1. mullite-type Al5O6(BO3): r²SCAN shear modulus 84 GPa, Young's modulus of elasticity 218 GPa [lab value: shear modulus 85 GPa (ceramic, 99% dense), Young's modulus 214 GPa (ceramic, 99% dense)]
2. monoclinic Y2MoO6: r²SCAN shear modulus 57 GPa, Young's modulus of elasticity 149 GPa
3. LiSr3In [Cmcm]: r2SCAN+rVV10 shear modulus 14 GPa, Young's modulus of elasticity 33 GPa
4. Ag4Sn3Se8 [R-3m]: r2SCAN+rVV10 shear modulus 13 GPa, Young's modulus of elasticity 36 GPa
5. Ni5O8 [R-3m]: r2SCAN+U shear modulus 75 GPa, Young's modulus of elasticity 189 GPa
6. AgGaGeO4 [R3c]: r²SCAN shear modulus 17 GPa, Young's modulus of elasticity 44 GPa
7. Y4CoGe8 [Cm]: r²SCAN shear modulus 55 GPa, Young's modulus of elasticity 136 GPa
8. Zr5Sn3 [P63/mcm]: r²SCAN shear modulus 59 GPa, Young's modulus of elasticity 151 GPa
9. AcSiSe3 [P21/c]: r²SCAN shear modulus 20 GPa, Young's modulus of elasticity 51 GPa
10. Zr2Ga3 [Fdd2]: r2SCAN+rVV10 shear modulus 78 GPa, Young's modulus of elasticity 193 GPa
11. ordered ZrSe1.5S1.5 [Pm]: r2SCAN+rVV10 shear modulus 21 GPa, Young's modulus of elasticity 53 GPa
12. rocksalt CdS [Fm-3m]: r²SCAN shear modulus 39 GPa, Young's modulus of elasticity 100 GPa [lab value: CdS (P63mc): Young's modulus 45 GPa; CdS (hexagonal, P63mc): shear modulus 15 GPa (293 K, polycrystal average from single-crystal data)]
13. CaPdAlSi2 [I-4m2]: r²SCAN shear modulus 56.3 GPa, Young's modulus of elasticity 143 GPa
14. Y4MgCo [F-43m]: r²SCAN shear modulus 18 GPa, Young's modulus of elasticity 49 GPa
15. ZrFeAl [Amm2]: r²SCAN shear modulus 78 GPa, Young's modulus of elasticity 193 GPa
16. Hf4CuSi3 [Pmm2]: r²SCAN shear modulus 94 GPa, Young's modulus of elasticity 235 GPa
17. Sr4Ti3O10 [I4/mmm]: r²SCAN shear modulus 99 GPa, Young's modulus of elasticity 247 GPa
18. La3B2N4 [Immm]: r²SCAN shear modulus 79 GPa, Young's modulus of elasticity 200 GPa
19. GdTiTaO6 [P312]: r²SCAN shear modulus 74 GPa, Young's modulus of elasticity 192 GPa
20. LaSiO3F [P-62c]: r²SCAN shear modulus 47 GPa, Young's modulus of elasticity 124 GPa
21. Rb2InTe2 [P21/c]: r2SCAN+rVV10 shear modulus 7 GPa, Young's modulus of elasticity 17 GPa
22. AgIn2AsSe2 [I-4m2]: r2SCAN+rVV10 shear modulus 16 GPa, Young's modulus of elasticity 44 GPa
23. Ta2Ge [I4/mcm]: r²SCAN shear modulus 97 GPa, Young's modulus of elasticity 252 GPa
24. Cu2ZrGa [P63/mmc]: r²SCAN shear modulus 65 GPa, Young's modulus of elasticity 169 GPa
25. Ag2HgSiTeSe3 [Cm]: r2SCAN+rVV10 shear modulus 13 GPa, Young's modulus of elasticity 34 GPa
26. OsSe2 [Pa-3]: r²SCAN shear modulus 118 GPa, Young's modulus of elasticity 289 GPa
27. EuPaS4 [I41/amd]: r²SCAN shear modulus 23 GPa, Young's modulus of elasticity 63 GPa
28. ZnInAsS [R3m]: r²SCAN shear modulus 29 GPa, Young's modulus of elasticity 75 GPa
29. LaMn2Ni3 [P6/mmm]: r²SCAN shear modulus 56 GPa, Young's modulus of elasticity 144 GPa
30. Ca5Al6O14 [Cmc21]: r²SCAN shear modulus 50 GPa, Young's modulus of elasticity 130 GPa
31. AgSnF6 [P-1]: PBEsol shear modulus 13 GPa, Young's modulus of elasticity 29 GPa
32. BaSrZrSnO6 [F-43m]: r2SCAN+rVV10 shear modulus 101 GPa, Young's modulus of elasticity 252 GPa